Calculated properties

Compound, Space group, System, Functional, Remark, Result
SrPd2Bi2, P-1, -, rev-vdW-DF2, -, DOS within ~0.4 eV of EF 0.472 states/eV per atom
(010) Pb3ZnSTe3 surface, Amm2, thickness t = 11.8 Å, HSEsol, doubtful: it includes the strain energy of another functional's geometry, surface energy per unit area 0.25 J/m²